When a Hf atom (in Cl2HHf; bonded to H and 2 Cl, and to 2 O of the surface) of the adsorbed product of the step O-HfCl3* + H2 → O-HfHCl2* + HCl (earlier: HfCl4 binds at O-H and loses Cl as HCl) on α-cristobalite SiO2(101) with 4.9 single silanols per nm² (coverage 0.61 per nm²) is calculated with HSE06 ΔSCF on r2SCAN+rVV10 geometries (remark: its lab check passed, but had no case like this; its calibration, in a metal, may not carry over; the product may have lower forms; less sure for a transition metal in a compound), the EB(Hf 4f7/2) (adsorbate-free surface E_vac = 0, calibrated to one experimental line) is 22.76 eV.
When a surface Hf atom (bonded to 6 O, and to O of the adsorbate; 1.1 Å below the adsorbate-free surface's top heavy atom) beside the adsorbed product of the step MoO2Cl2 → MoO2Cl* + Cl* on bare m-HfO₂(1̄11) surface (adsorbate coverage of 0.76 per nm²) is calculated with HSE06 ΔSCF on r2SCAN+rVV10 geometries (remark: its lab check passed, but had no case like this; its calibration, in a metal, may not carry over; the product may have lower forms; less sure for a transition metal in a compound), the EB(Hf 4f7/2) (adsorbate-free surface E_vac = 0, calibrated to one experimental line) is 21.43 eV.